Computed values

According to MACE-MPA-0+D3(BJ) (machine-learned potential), Hf₂SnSiO₈ (I4̄m2, no. 119) has a volume of 12.1 Å³/atom.

At the PBE+D3(BJ) level, WTaS₄ (P6̄m2, no. 187) shows an energy of formation of -1.06 eV/atom.